First-principles data

| Formula | Symmetry | Functional | Onset energy of strong light absorption (abs. coeff. 10/μm) [eV] | Reflectivity at 589 nm [%] | Refractive index at 589 nm | 589 nm extinction coefficient | Refractive index at 193 nm | 193 nm extinction coefficient |
|---|---|---|---|---|---|---|---|---|
| ordered Sr0.5Ca0.5Bi2O4 | Cm | rev-vdW-DF2 | 2.966 | 19.89 | 2.610 | 0.000 | 2.118 | 1.421 |